First-principles data

GGA-PBEsol predicts that BaCaZr₂O₆ (space group P4/mmm) has a volume of 14.2 Å³/atom.

GGA-PBEsol predicts that ordered GaAs₀.₂Sb₀.₈ (space group I-4m2) has a volume of 27.9 Å³/atom.

PET-OMat-S (machine-learned potential) predicts that Zr₂RuN₃ (space group P-3m1) has a lowest optical phonon at the zone centre (negative if imaginary) of 108.0 cm⁻¹.

PET-OMAD-S+D3(BJ) (machine-learned potential) gives InGa₃SeS₃ (space group P3m1) (-1% strain applied along the [0001] axis) an energy relative to the unstrained cell of 0.374 meV/atom and a uniaxial stress, positive in tension of -0.567 GPa.

GGA-PBE predicts that Ni₆MgAlC₂ (space group P4/mmm) has a lattice constant a of 3.791 Å, a lattice constant c of 7.608 Å, a density of 6.492 g/cm³, a mean distance to the nearest neighbour of 2.042 Å, a shortest distance from Al to its first shell of neighbours of 2.583 Å and a longest distance from Al to its first shell of neighbours of 2.681 Å.

r²SCAN gives CSi3 (space group P3m1) a density of states within about 0.2 eV of the Fermi level of 0.179 states/eV per atom, a mean Fermi velocity of 4.813 10⁵ m/s, a shear modulus (Hill average) of 74.88 GPa, a Young's modulus (Hill average) of 185.9 GPa, an elastic constant C11 of 184.5 GPa and an elastic constant C12 of 66.03 GPa.

PET-OMat-S (machine-learned potential) gives TaNb2C3 (space group C2/m) a formation energy of -0.48 eV/atom.

GGA-PBEsol predicts that BaSrCoO₃ (space group Imm2) (external pressure of 3 GPa) has a volume of 14.8 Å³/atom.

GGA-PBEsol gives ScZnInO₄ (space group R3m) a density of 5.453 g/cm³, a mean distance to the nearest neighbour of 2.038 Å, a lattice constant a of 3.437 Å, a lattice constant c of 25.83 Å and a mean distance from the In site to its 5 nearest neighbours of 2.069 Å.

PET-OMat-S (machine-learned potential) gives AuAgAl₄ (space group Cccm) a shear modulus (Hill average) of 20.33 GPa and a Young's modulus (Hill average) of 56.60 GPa.

LDA gives AuCu3Sn4 (space group P-3m1) (+3.6% shear strain between [11-20] and [1-100]) a density of states within about 0.2 eV of the Fermi level of 0.355 states/eV per atom.

LDA predicts that InGaSb2 (space group Pmn21) has a density of 5.840 g/cm³, a mean distance to the nearest neighbour of 2.658 Å, a lattice constant a of 4.396 Å, a lattice constant b of 7.649 Å, a lattice constant c of 7.239 Å and a mean distance from the Sb site to its 4 nearest neighbours of 2.706 Å.

PET-OMat-S+D3(BJ) (machine-learned potential) predicts that CdI2-type hafnium diselenide has a shear modulus (Hill average) of 28.67 GPa, a Young's modulus (Hill average) of 69.32 GPa, an elastic constant C11 of 123.2 GPa, an elastic constant C12 of 27.44 GPa, an elastic constant C13 of 11.38 GPa and an elastic constant C33 of 49.63 GPa.

GFN1-xTB (tight binding) gives ordered In₀.₅Ga₀.₅N (space group Pna2₁) an energy relative to the P-6m2 structure of -242.4 meV/atom.

PBE+D3(BJ) predicts that ordered In₀.₅Ga₁.₅O₃ (space group Cm) ((001) in-plane biaxial strain of +4.5%) has a volume of 12.6 Å³/atom.

GGA-PBEsol predicts that Sn₂GePb₇ (space group Imm2) has a volume of 37.9 Å³/atom.